Formula & Symmetry & System & Method & Result \\
\hline
HfTi3N4 & R-3m & +2% uniaxial strain along [0001], other dimensions held & DFT-PBEsol & density of states N(E) averaged over approximately EF ± 0.2 eV 0.376 states/eV per atom; strain energy 5.924 meV per atom; uniaxial stress (tension positive) 9.789 GPa \\
trigonal HfSSe & P3m1, No. 156 & - & PBE+D3(BJ) & conduction-band effective mass 0.50 m₀ \\
monoclinic CaCd4Sb4Sr & C2/m, No. 12 & - & DFT-r2SCAN & ΔEf -0.62 eV atom⁻¹ \\
monoclinic O5TaV & C2/m, No. 12 & - & DFT-PBE & cell length a 7.662 Å; b-axis lattice constant 7.402 Å; c lattice constant 6.691 Å; ρ_calc 5.604 g/cm³; mean nearest-neighbour (NN) spacing 1.808 Å; interaxial angle β in the conventional cell 103.1 deg \\